Computed values

amorphous InGaZnO4 (cooled at 3 K/ps), O atom (bonded to 3 In and 1 Zn at 2.13 to 2.20 Å), defect-free, quenched sample 5 by r2SCAN (remark: such values missed their lab check; a learned potential made the glass) => quadrupole coupling C_Q of ¹⁷O -2.80 MHz, field-gradient asymmetry η 0.47